First-principles data

| formula | symmetry | system | observed | theory | remark | result |
|---|---|---|---|---|---|---|
| tetrafluoromethane phase II | - | under 1 GPa pressure | - | DFT (LDA) | - | theoretical band gap 9.3 eV |
| orthorhombic Os4O5 | No. 63 | - | - | rev-vdW-DF2 | doubtful: it includes the strain energy of another functional's geometry | formation energy -0.2 eV per atom |
| tetragonal Al5As4Sb | No. 82 | - | - | hybrid DFT (HSE06) | - | theoretical band gap 2.0 eV |
| tetragonal Ba4Bi2S | No. 139 | under 3 GPa pressure | - | DFT (r2SCAN) | - | volume 41 Å³ per atom |
| monoclinic Hg2Be3Se3Te2 | No. 8 | ε_[010] = +2%, uniaxial | - | SevenNet-0 (machine-learned potential) | - | volume 24 Å³ per atom |
| TaPtSi | Pnma | -0.75% biaxial strain in the (001) plane | - | r2SCAN+D3(BJ)-ATM+SOC | - | density of states within about 0.4 eV of the Fermi level 0.479 states/eV per atom; energy relative to the unstrained cell 1.898 meV/atom; mean in-plane stress, positive in tension -2.742 GPa |
| trigonal Pb5HgSe3Te3 | No. 156 | - | - | hybrid DFT (HSE06) | - | volume 31 Å³ per atom |
| orthorhombic plutonium | No. 70 | +3.6% equibiaxial strain in (010) | - | hybrid DFT (HSE06) | - | density of states within about 0.2 eV of the Fermi level 0.748 states/eV per atom; mean Fermi velocity 2.907 10⁵ m/s; energy relative to the unstrained cell 68.96 meV/atom; mean in-plane stress, positive in tension 17.73 GPa |
| orthorhombic MgNiGaO4 | No. 74 | -0.5% equibiaxial strain in (100) | - | PBEsol+DMFT | - | largest lasting moment of a d shell in the paramagnet 0.950 μB; largest instantaneous moment of a d shell 1.361 μB; mass enhancement of the quasiparticles 3.945 |
| tetragonal MnAu | No. 123 | fixed MnPd cell | unstrained MnAu (CsCl type, tetragonally distorted at room temperature, P4/mmm): ordered moment 4.6 μB (for Mn, extrapolated to 0 K) | hybrid DFT (HSE06) | - | density of states within about 0.4 eV of the Fermi level 0.317 states/eV per atom; largest spin moment on one atom 4.253 μB |
| Cs3K2AgSb2 | R-3m | -1.2% biaxial strain in the (10-10) plane | - | evGW0@PBEsol | - | theoretical smallest direct gap 2.250 eV |
| triclinic P4SeO7 | No. 2 | under 2 GPa pressure | - | rev-vdW-DF2 | - | longest distance from O to its first shell of neighbours 1.718 Å; change in volume -10.28 % |
| MgPtSn | F-43m | - | - | RPA@r2SCAN | - | formation energy -0.7 eV per atom |
| hexagonal indium(I) selenide | No. 194 | - | - | DFT (PBEsol) | - | volume 27 Å³ per atom |
| orthorhombic Rh3Co13 | No. 35 | - | - | SevenNet-0 (machine-learned potential) | - | shear modulus (Hill average) 59.87 GPa; Young's modulus (Hill average) 164.1 GPa; Poisson's ratio (Hill average) 0.371; longitudinal speed of sound in a polycrystal 5.456 km/s; transverse speed of sound in a polycrystal 2.473 km/s; elastic Debye temperature 368.9 K |
| monoclinic CuTi2Te4 | No. 12 | - | - | HSEsol+SOC | - | density of states within about 0.2 eV of the Fermi level 0.513 states/eV per atom |